Simulation summary

RPBE//rev-vdW-DF2 run on the reaction CH3CH2OH* → CH3CHOH* + H* on Ru(0001) precovered with 9.8 O per nm², 1.02 nm² cell (remark: the barrier may be too high, as the path starts above the reactants' lowest state; any barrier to entering the layer is left out) finished: transition-state energy referenced to the vapour-phase reactant = 1.17 eV